DFT results

[rev-vdW-DF2] I adatom on Si-terminated Mo3Si(110): nearest-neighbour I_ads–Si_surf distance = 2.71 Å, nearest-neighbour I_ads–Mo_surf distance = 2.95 Å
[rev-vdW-DF2] cyclo[CH(SiI2)CHCHCHCH] adsorbed on Si-terminated NbSi2(10-12) (remark: a bond is so stretched that an adsorbate may be little more than its pieces; some starts fell apart, so it may be short-lived): nearest-neighbour I_ads–Si_surf distance = 2.67 Å, nearest-neighbour I_ads–Nb_surf distance = 3.10 Å, nearest-neighbour Si_ads–Nb_surf distance = 2.56 Å, shortest bond from adsorbate Si to surface Si = 2.76 Å, nearest-neighbour C_ads–Si_surf distance = 1.97 Å, nearest-neighbour C_ads–Nb_surf distance = 2.79 Å